Simulation summary

Ba2Ag6ZnGa [R-3m] was studied in r2SCAN, where its D(EF) equals 0.48 per eV per atom.
Au4InGaSn2 [Imma] was studied in r2SCAN, where its D(EF) equals 0.43 per eV per atom.